Computed values

compound & symmetry & system & method & result \\
\hline
WMo$_2$S$_6$ & - & two-dimensional (2D) nanosheet, +4.5% biaxial strain in its plane & DFT-PBEsol & CBM effective mass 0.33 m₀ \\
CoBi$_2$O$_6$ & P$\bar{3}$1m & - & optPBE-vdW & DOS within ~0.2 eV of E$_F$ 0.443 states/eV per atom; degree of spin polarisation around E$_F$ -70.29 %; maximum atom-resolved spin moment 2.495 Bohr magnetons \\